{"formula": "vanadium sulfide (V3S5)", "sg": "No. 1", "xc": "r²SCAN", "maximum sphere-projected spin moment [μB]": 1.86}
{"formula": "yttrium platinum zinc germanide (Y3PtZn3Ge2)", "sg": "No. 189", "xc": "r²SCAN", "second-order elastic constant C11 [GPa]": 141, "second-order elastic constant C12 [GPa]": 39.5, "second-order elastic constant C13 [GPa]": 86.2, "second-order elastic constant C33 [GPa]": 150, "second-order elastic constant C44 [GPa]": 77.8}